Calculated properties

When trimethylaluminium adsorbed on a full inhibitor layer of acetic acid (bound by AcOH + OH* → C2H3O2* + H2O; 3.4 per nm²) on amorphous SiO2 surface with an OH density of 4.1 nm⁻² (slab cell with a surface area of 1.45 nm²) is calculated with transition-state theory on r2SCAN+rVV10 (remark: not checked against measurements; one patch of a glass that a learned potential made; the slab has a lower form; with estimated vibrations), the Ea(molecular desorption, 250 °C) in the Arrhenius rate law is 1.22 eV, the log10 of the pre-exponential factor for molecular desorption in s⁻¹ at 250 °C is 18.8, the 150 °C rate constant for desorption as the intact molecule, as log10(k/s⁻¹) is 4.3, the 250 °C rate constant for desorption as the intact molecule, as log10(k/s⁻¹) is 7.1 and the 350 °C rate constant for desorption as the intact molecule, as log10(k/s⁻¹) is 9.0. We ran transition-state theory on rev-vdW-DF2//r2SCAN+rVV10 on MoCl5 adsorbed on a full inhibitor layer of aniline (bound by aniline → C6H6N* + ½ H2; 4.5 per nm²) on bare TiN(100) surface (slab cell with a surface area of 1.78 nm²) (remark: not checked against measurements; it binds more strongly between the inhibitors; its electronic state is in doubt; the adsorbed precursor is ionized, so this holds only at about one per cell; with estimated vibrations) and found that its Ea(molecular desorption, 400 °C) in the Arrhenius rate law is 0.81 eV, its 250 °C rate constant for desorption as the intact molecule, as log10(k/s⁻¹) is 9.0, its 400 °C rate constant for desorption as the intact molecule, as log10(k/s⁻¹) is 10.8 and its 550 °C rate constant for desorption as the intact molecule, as log10(k/s⁻¹) is 11.9. We ran transition-state theory on HSE06-D3(BJ)//r2SCAN+rVV10 on tetrakis(ethylmethylamido)hafnium adsorbed on a full inhibitor layer of (dimethylamino)trimethylsilane (bound by SiMe3(NMe2) + H* → SiC3H9* + C2H7N; 2.5 per nm²), less one molecule per cell, on amorphous HfO2 with 6.7 OH per nm² (1.19 nm² cell) (remark: not checked against measurements; crowded by its periodic images; one patch of a glass that a learned potential made; with estimated vibrations) and found that its Ea(molecular desorption, 250 °C) in the Arrhenius rate law is 1.30 eV, its 150 °C rate constant for desorption as the intact molecule, as log10(k/s⁻¹) is 5.0, its 250 °C rate constant for desorption as the intact molecule, as log10(k/s⁻¹) is 8.0 and its 350 °C rate constant for desorption as the intact molecule, as log10(k/s⁻¹) is 10.0. When H2 adsorbed on amorphous Al2O3 with 7.2 OH per nm², carrying the product of O-H* + Ru(tmm)(CO)3 → O-Ru(CO)3(tmm·H)* (1.11 nm² cell) is calculated with transition-state theory on optB88-vdW//r2SCAN+rVV10 (remark: not checked against measurements; one patch of a glass that a learned potential made; the precursor's own reaction is doubtful; the slab has a lower form), the Ea(molecular desorption, 250 °C) in the Arrhenius rate law is 0.07 eV, the 150 °C rate constant for desorption as the intact molecule, as log10(k/s⁻¹) is 12.3, the 250 °C rate constant for desorption as the intact molecule, as log10(k/s⁻¹) is 12.4, the 350 °C rate constant for desorption as the intact molecule, as log10(k/s⁻¹) is 12.5 and the 450 °C rate constant for desorption as the intact molecule, as log10(k/s⁻¹) is 12.6. We ran transition-state theory on rev-vdW-DF2//r2SCAN+rVV10 on isopropoxodimethylaluminium adsorbed on a full inhibitor layer of acetic acid (bound by AcOH → C2H3O2* + ½ H2; 7.6 per nm²) on bare ruthenium(0001) (slab cell with a surface area of 1.57 nm²) (remark: not checked against measurements; the inhibitors move aside, over an unknown barrier; with estimated vibrations) and found that its Ea(molecular desorption, 250 °C) in the Arrhenius rate law is 0.83 eV, its 150 °C rate constant for desorption as the intact molecule, as log10(k/s⁻¹) is 9.7, its 250 °C rate constant for desorption as the intact molecule, as log10(k/s⁻¹) is 11.6 and its 350 °C rate constant for desorption as the intact molecule, as log10(k/s⁻¹) is 12.9. When MoO2Cl2 adsorbed on a full inhibitor layer of (diethylamino)trimethylsilane (bound by SiMe3(NEt2) → C4H10N* + SiC3H9*; 1.3 per nm²), less one molecule per cell, on bare Mo(110) (1.54 nm² cell) is calculated with transition-state theory on rev-vdW-DF2//r2SCAN+rVV10 (remark: not checked against measurements; with estimated vibrations), the Ea(molecular desorption, 400 °C) in the Arrhenius rate law is 4.22 eV, the 250 °C rate constant for desorption as the intact molecule, as log10(k/s⁻¹) is -22.6, the 400 °C rate constant for desorption as the intact molecule, as log10(k/s⁻¹) is -13.4 and the 550 °C rate constant for desorption as the intact molecule, as log10(k/s⁻¹) is -7.7. We ran transition-state theory on optB88-vdW//r2SCAN+rVV10 on bis(cyclopentadienyl)dihydridomolybdenum adsorbed on amorphous Si3N4, surface groups: 4.3 NH2/nm² + 4.3 NH/nm² (slab cell with a surface area of 1.16 nm²) (remark: not checked against measurements; one patch of a glass that a learned potential made; the slab has a lower form) and found that its Ea(molecular desorption, 250 °C) in the Arrhenius rate law is 0.84 eV, its 150 °C rate constant for desorption as the intact molecule, as log10(k/s⁻¹) is 7.1, its 250 °C rate constant for desorption as the intact molecule, as log10(k/s⁻¹) is 9.1, its 350 °C rate constant for desorption as the intact molecule, as log10(k/s⁻¹) is 10.4 and its 450 °C rate constant for desorption as the intact molecule, as log10(k/s⁻¹) is 11.3. We ran transition-state theory on optB88-vdW//r2SCAN+rVV10 on H2O adsorbed on a full inhibitor layer of hexafluoroacetylacetone (enol) (bound by Hhfac → C5HO2F6* + ½ H2; 2.7 per nm²) on bare copper(111) (slab cell with a surface area of 1.48 nm²) (remark: r2SCAN+rVV10 missed its lab check on layers' densities and losses; includes a rearrangement of the surface) and found that its Ea(molecular desorption, 250 °C) in the Arrhenius rate law is 0.43 eV, its 150 °C rate constant for desorption as the intact molecule, as log10(k/s⁻¹) is 12.0 and its 250 °C rate constant for desorption as the intact molecule, as log10(k/s⁻¹) is 13.0. We ran transition-state theory on rev-vdW-DF2//r2SCAN+rVV10 on MoCl5 adsorbed on a full inhibitor layer of N,N-dimethylaniline (bound by PhNMe2 → C8H10N* + ½ H2; 2.0 per nm²) on bare W(110) (1.48 nm² cell) (remark: not checked against measurements; the adsorbed precursor is ionized, so this holds only at about one per cell; with estimated vibrations) and found that its Ea(molecular desorption, 400 °C) in the Arrhenius rate law is 2.08 eV, its 250 °C rate constant for desorption as the intact molecule, as log10(k/s⁻¹) is -3.2, its 400 °C rate constant for desorption as the intact molecule, as log10(k/s⁻¹) is 1.3 and its 550 °C rate constant for desorption as the intact molecule, as log10(k/s⁻¹) is 4.1. We ran transition-state theory on optB88-vdW//r2SCAN+rVV10 on tricarbonyl(trimethylenemethane)ruthenium adsorbed on a full inhibitor layer of bis(dimethylamino)dimethylsilane (bound by SiMe2(NMe2)2 + H* → SiC4H12N* + C2H7N; 2.0 per nm²), less one molecule per cell, on amorphous TiO2 with 4.1 OH per nm² (1.46 nm² cell) (remark: not checked against measurements; one patch of a glass that a learned potential made; with estimated vibrations) and found that its Ea(molecular desorption, 250 °C) in the Arrhenius rate law is 0.83 eV, its 150 °C rate constant for desorption as the intact molecule, as log10(k/s⁻¹) is 7.6, its 250 °C rate constant for desorption as the intact molecule, as log10(k/s⁻¹) is 9.6 and its 350 °C rate constant for desorption as the intact molecule, as log10(k/s⁻¹) is 10.8.